Crystal; Space group; Case; Functional; Remark; Result; experiment
YZnPS; -; neutral P_S in a sheet, 32 atoms per supercell; r²SCAN+D3(BJ); doubtful; EA 6.02 eV; -
MgLa3O; Pm-3m, cubic; neutral Vac_O, supercell size: 40 atoms, reference: pure elements; r2SCAN; -; energy of formation 7.21 eV; -
Ag2GaAl4; R-3m, rhombohedral; Zn_Ag, on 1 of 8 sublattice sites; PBEsol; -; energy of substitution 0.34 eV; -
VWGeSi3; P4mm, tetragonal; -; rMS-RPBEl; -; density of electronic states g(E) within roughly 0.2 eV on either side of the Fermi level 0.322 states/eV per atom; -
Be4SiC3N8; C2, monoclinic; -; SG4; -; "orientationally averaged effective hole mass (harmonic average) 0.702 m_e; formation energy referenced to the I-42d phases of BeCN2 and BeSiN2 71.73 meV per atom"; -
MgLa2Zn4In3; C222, orthorhombic; Cd_In (4-fold site), on 1 of 9 sublattice sites; PET-MAD-S 1.6 (machine-learned potential); -; energy of substitution 0.52 eV; -
InAt3; C2/m, monoclinic; -; rVV10; without LO-TO splitting; maximum zone-center phonon frequency (no LO-TO splitting) 133 cm-1; -
Ca2MgO3; Immm; (001) surface, 9.8 Å film; r2SCAN; -; EA 0.99 eV; -
AlB2-type scandium diboride(10-11) surface; -; d_slab = 4.3 Å; LDA; -; electron work function 3.89 eV; ScB2 (P6/mmm): work function 2.9 eV (Richardson constant 4.6 A/cm2K2)
HfH2Se2; P-1; neutral Se vacancy, 35-atom cell; BEEF-vdW; doubtful; "net spin magnetisation per cell 0.322 Bohr magnetons; highest spin magnetic moment among all atomic sites 0.038 Bohr magnetons"; -
Zr3PtPd2Zn3(10-10) surface; P-62m, hexagonal; d_slab = 6.2 Å; r2SCAN; -; specific surface energy 1.94 J/m^2; -
VSn(110) surface; I4/mmm, tetragonal; d_slab = 9.0 Å; BEEF-vdW; -; electron work function 4.54 eV; -
niobium monoxide; Pm-3m, cubic; -; PBEsol+DMFT; -; "long-time d-shell moment in the paramagnet (maximum over sites) 0.099 Bohr magnetons; largest equal-time local magnetic moment of any d shell 1.580 Bohr magnetons"; -
Gd3CuO6(110) surface; P-1, triclinic; d_slab = 11.8 Å; PBEsol; -; magnetization M 2.10 Bohr magnetons per atom; -
La2RuPd; Fm-3m, cubic; -; PBEsol; -; "density of electronic states g(E) within roughly 0.2 eV on either side of the Fermi level 0.605 states/eV per atom; Fermi velocity averaged over the Fermi surface 3.480 10⁵ m/s"; -
Mg2Au4CuSn(10-10) surface; R-3m, rhombohedral; d_slab = 6.6 Å; r2SCAN; -; "average distance from each atom to its closest neighbor 2.687 Å; film thickness (nucleus to nucleus) 5.436 Å; shortest nearest-neighbor distance 2.542 Å"; -
Po2Bi2Se; R-3m, rhombohedral; neutral Po_Se, supercell size: 35 atoms, reference: pure elements; r²SCAN+D3(BJ); -; energy of formation 0.80 eV; -
ScGaO3; P6_3/mmc, hexagonal; neutral O_i, supercell size: 30 atoms, reference: pure elements; vdW-DF-C09; doubtful: it includes the strain energy of another functional's geometry; energy of formation 0.27 eV; -
TaFePt2; I4/mmm, tetragonal; -; r2SCAN; -; "density of electronic states g(E) within roughly 0.2 eV on either side of the Fermi level 0.446 states/eV per atom; Fermi velocity averaged over the Fermi surface 4.454 10⁵ m/s; spin polarization P close to the Fermi level -47.58 %; highest spin magnetic moment among all atomic sites 2.863 Bohr magnetons"; -
NaRhS2(11-20) surface; P-3m1, trigonal; d_slab = 3.6 Å; HSE06; -; calculated band-gap energy 0.00 eV; -
CsPbBr3; Cmcm; -; rSCAN; doubtful: it includes the strain energy of another functional's geometry; formation energy from the elements -1.58 eV per atom; -
BaCoSi2; -; film with its surfaces parallel to the (100) planes, ca. 10 Å thick, in the ordered crystal's own setting, outermost Ba sites occupied by Sr; HISS; -; density of electronic states g(E) within roughly 0.2 eV on either side of the Fermi level 0.344 states/eV per atom; -
InSnSe3(001) surface; P-1, triclinic; d_slab = 21.6 Å; HSE06; -; calculated band-gap energy 0.00 eV; -
Co2AgCu(11-20) surface; R-3m, rhombohedral; d_slab = 6.5 Å; PBEsol+DMFT; -; "long-time d-shell moment in the paramagnet (maximum over sites) 1.644 Bohr magnetons; largest equal-time local magnetic moment of any d shell 1.869 Bohr magnetons; QP mass enhancement 5.752"; -